Computed values

1. MgRh4Zn2Al [#123]: r2SCAN interband ε2 (3 eV) 11, interband ε2 (5 eV) 4.5
2. CuInSeS [#160]: r2SCAN interband ε2 (3 eV) 4.4, interband ε2 (5 eV) 8.9
3. CaRh2Sn [#123]: r2SCAN interband ε2 (3 eV) 8.2, interband ε2 (5 eV) 9.3
4. SrAg [Pnma]: r2SCAN interband ε2 (0.5 eV) 60, interband ε2 (0.75 eV) 47, interband ε2 (1 eV) 29, interband ε2 (1.25 eV) 17, interband ε2 (1.5 eV) 12, interband ε2 (2 eV) 8.3
5. Hf5IrZn4 [#123]: r2SCAN interband ε2 (0.5 eV) 50, interband ε2 (0.75 eV) 33, interband ε2 (1 eV) 28, interband ε2 (1.25 eV) 24, interband ε2 (1.5 eV) 27, interband ε2 (2 eV) 27
6. HfPd2Au4 [#12]: r2SCAN interband ε2 (0.5 eV) 40, interband ε2 (0.75 eV) 43, interband ε2 (1 eV) 38, interband ε2 (1.25 eV) 35, interband ε2 (1.5 eV) 32, interband ε2 (2 eV) 26
7. Ca3Ni2Ge8 [Cmmm]: r2SCAN interband ε2 (3 eV) 14, interband ε2 (5 eV) 8.2
8. Mg3Zn4 [#176]: r2SCAN interband ε2 (3 eV) 6.9, interband ε2 (5 eV) 1.2
9. LuPtAl [#62]: r2SCAN interband ε2 (0.5 eV) 41, interband ε2 (0.75 eV) 44, interband ε2 (1 eV) 45, interband ε2 (1.25 eV) 33, interband ε2 (1.5 eV) 22, interband ε2 (2 eV) 15
10. LaYSi [#139]: r2SCAN interband ε2 (3 eV) 11, interband ε2 (5 eV) 8.9
11. Y3ScIn4 [#123]: r2SCAN interband ε2 (0.5 eV) 26, interband ε2 (0.75 eV) 35, interband ε2 (1 eV) 38, interband ε2 (1.25 eV) 38, interband ε2 (1.5 eV) 32, interband ε2 (2 eV) 23
12. Fe4Ir2AlSi [P-4m2]: r2SCAN interband ε2 (0.5 eV) 35, interband ε2 (0.75 eV) 19, interband ε2 (1 eV) 18, interband ε2 (1.25 eV) 21, interband ε2 (1.5 eV) 19, interband ε2 (2 eV) 32